Calculated properties

Compound  Symmetry  Case  Theory  Remark  Result
reaction intermediate of MoO₂I₂ + TiCl₄ → MoO₂ClI + TiCl₃I (ligand exchange, gas phase)  -  2S+1 = 1, both reactant-side and product-side bonds present  PBE0-D3(BJ)//ωB97X-D3(BJ)  not checked against measurements  ΔH(298 K) relative to separated reactants 24.7 kJ mol⁻¹
gaseous TiBr  -  name: titanium monobromide  binary-encounter-Bethe (BEB) theory on G0W0 levels//ωB97X-D3(BJ)  not checked against measurements  maximum total EI cross section 9.74 Å²; electron impact energy at maximum σ_ion 58 eV
(100) surface of Si₀.₅Ge₀.₅ in the 2×1 reconstruction with one Cl at each end of every dimer  -  etch step H(g) → H (on the site's neighbour Si), with the surface's Ge-Si parted (the first reaction of H• near the Ge-Si back bond of (*Si)2(*SiCl)GeCl), near the site: one Si that starts bonded to Si at 2.34, Ge at 2.39, Ge at 2.40 and Ge at 2.40 Å, 1.22 nm² cell  r2SCAN+rVV10  its k-points omit Γ, so the gap may be too wide; one random arrangement of the alloy  calculated initial thin-slab band gap including surface states 1.48 eV; calculated energy gap Eg of the thin slab with its surface states after reaction, before product desorption 0.46 eV
α-cristobalite SiO₂(101) with 4.9 NH₂ per nm²  -  etch step (*O)2SiF2 + HF(g) + H2O(g) → (*O)SiF3 + *OH + H2O(g) (HF breaking the Si-O back bond, with H2O as the proton's relay; once the site has reacted with 1 HF), 1.63 nm² surface cell  r2SCAN+rVV10  the surface is metastable, as it has a lower form  length of the new silicon–fluorine bond in the reaction product 1.57 Å; length of the new oxygen–hydrogen bond in the reaction product 0.97 Å
amorphous InGaZnO₄ with a surface OH density of 6.9 nm⁻²  -  gain peak (mostly the O-H stretch of hydrogen-bonded OH bonded to Ga) in the infrared difference spectrum (after less before, reacting groups only, field normal to the surface, 20 cm-1 line width) of the step O-SnMe3* + H2O → O-SnMe2(OH)* + CH4 (earlier: SnMe4 binds at O-H and loses Me as CH4), cell area 1.2 nm²  r2SCAN+rVV10  such values missed their lab check in r2SCAN+rVV10; one small patch, and a learned potential made the glass; the product may have lower forms  ν̃_harm 3495 cm^-1
initially bare diamond(100), with symmetric dimers (2×1), after adsorbing 7.9 HF per nm²  -  removal of one surface atom as CF4(g), 1.01 nm² surface cell  HSE06//r2SCAN+rVV10  not checked against measurements; an upper bound; r2SCAN+rVV10's magnetism here may be an artefact  ΔE_rem (minimum over sites found, any ligands supplied by the surface) 8.27 eV
the product complex of the gas-phase abstraction WCl5 + GeH3 → WCl4 + GeH3Cl  -  triplet  r2SCAN-D4//ωB97X-D3(BJ)  not checked against measurements; strong spin-orbit coupling is left out  ΔH(298 K) relative to separated reactants -159.4 kJ mol⁻¹
TiO₂(110) (rutile, initially clean) following 1:2 O-to-Br exchange of 5.2 O/nm²  -  reaction O(surface) + 2 HBr(g) → 2 Br(surface) + H2O(g), 1.15 nm² surface cell  rev-vdW-DF2//r2SCAN+rVV10  not checked against measurements; a rebuilt layer, which a real surface needn't reach; sensitive to the slab's thickness  ΔEr averaged over coverage from 0 to this value -0.46 eV; average reaction energy from 3.5 per nm² to this coverage 0.05 eV
EtOH adsorbed on AlN(0001), with three F for every four top Al atoms  -  coverage 1.00 per nm², intact  rev-vdW-DF2//r2SCAN+rVV10  not checked against measurements; the slab has an unscreened polarization field; a bond of the surface opens  adsorption energy (negative if bound) -2.32 eV
Ni2Si  Pnma  free-standing 1.75 nm thick (001) film, 30 atomic layers, both faces Ni-terminated and cut 0.64 Å above the next Si layer, 300 K, current along [010]  PBEsol on rescaled r2SCAN geometries  not checked against measurements  Sharvin conductance per unit width 12.6 G₀/nm; conductance per unit cross-section in the ballistic limit 0.557 ×10¹⁵ S/m²; ballistic G/A as a fraction of the bulk value 0.844; conductivity relative to bulk at the same constant relaxation time 0.687
rutile SnO2  P42/mnm  Bi on Sn's site, net spin 1 μB at charge 0 and 0 μB at charge -1  r2SCAN + one-dimensional multiphonon theory with HSE06 coupling  other routes probably dominate; such values missed their lab check badly, and real capture can be far faster  direct multiphonon-emission cross section for valence-band hole capture at 300 K, q = -1 1.8e-19 cm²
B4 zinc(II) oxide  -  substitutional boron impurity at the oxygen site  DD-RSH-CAM  an unsure finite-size correction; the host's gap may be too wide  (5+/3+) level relative to the valence band maximum 1.70 eV; (5+/3+) level's depth below the conduction band minimum 2.24 eV